[RPBE] yttrium iron silicide YFeSi (space group P4/nmm): density of states N(E) averaged over approximately E_F ± 0.2 eV = 0.899 states/eV per atom
[r2SCAN meta-GGA] ordered W0.5Mo0.5Co3 (space group P-6m2): density of states N(E) averaged over approximately E_F ± 0.2 eV = 0.648 states/eV per atom, degree of spin polarisation around E_F = 22.87 %, max. atomic spin moment m_s = 0.804 μB
[DFT-LDA] Mo2GaC MAX phase (space group P6_3/mmc), +2.4% (0001) biaxial strain, out-of-plane dimension fixed: density of states N(E) averaged over approximately E_F ± 0.2 eV = 0.614 states/eV per atom
[rSCAN] intermetallic NbW (space group Pm-3m): density of states N(E) averaged over approximately E_F ± 0.2 eV = 0.570 states/eV per atom, mean Fermi speed = 8.366 10⁵ m/s
[PW91] γ-TiCu (space group P4/nmm), at 5 GPa: density of states N(E) averaged over approximately E_F ± 0.2 eV = 0.579 states/eV per atom, mean Fermi speed = 3.951 10⁵ m/s
[PW91] strontium titanium tantalum oxide Sr2TiTaO6 (space group P4/mmm), uniaxially strained by +3% along [100]: density of states N(E) averaged over approximately E_F ± 0.2 eV = 0.230 states/eV per atom
[revPBE] ordered W0.25Mo0.75N (space group P-3m1), uniaxially strained by -2.25% along [0001]: density of states N(E) averaged over approximately E_F ± 0.2 eV = 0.374 states/eV per atom
[MS2] Ge2ZrNbO6 (space group Amm2): density of states N(E) averaged over approximately E_F ± 0.2 eV = 0.337 states/eV per atom
[DFT-LDA] vanadium niobium carbide VNbC2 (space group R-3m): density of states N(E) averaged over approximately E_F ± 0.2 eV = 0.421 states/eV per atom, mean Fermi speed = 5.012 10⁵ m/s
[DFT (PBEsol)] intermetallic Sn2Al (space group I4/mmm): density of states N(E) averaged over approximately E_F ± 0.2 eV = 0.573 states/eV per atom
[DFT (PBEsol)] Hf (space group Fm-3m): density of states N(E) averaged over approximately E_F ± 0.2 eV = 1.433 states/eV per atom, mean Fermi speed = 4.725 10⁵ m/s, total energy relative to the hexagonal close-packed (A3) phase = 68.16 meV per atom
[DFT (PBE)] intermetallic SrHf7 (space group Pmm2), +2.25% (001) biaxial strain, out-of-plane dimension fixed: density of states N(E) averaged over approximately E_F ± 0.2 eV = 0.912 states/eV per atom, ΔE vs. the undeformed cell = 14.55 meV per atom, ⟨σ_∥⟩ (tension positive) = 4.053 GPa
[r2SCAN meta-GGA] B2 AlCo (space group Pm-3m): density of states N(E) averaged over approximately E_F ± 0.2 eV = 0.406 states/eV per atom, mean Fermi speed = 3.141 10⁵ m/s
[r2SCAN meta-GGA] intermetallic Ru2PtNi (space group P2/m), pressure: 6 GPa: density of states N(E) averaged over approximately E_F ± 0.2 eV = 1.420 states/eV per atom, mean Fermi speed = 3.222 10⁵ m/s
[DFT-LDA] Cu2Au (space group P63/mmc), at 6 GPa: density of states N(E) averaged over approximately E_F ± 0.2 eV = 0.268 states/eV per atom
[vdW-DF-C09] S (space group Pm-3m), +1.5% strain along the [111] axis, no transverse cell relaxation: density of states N(E) averaged over approximately E_F ± 0.2 eV = 0.469 states/eV per atom, mean Fermi speed = 14.71 10⁵ m/s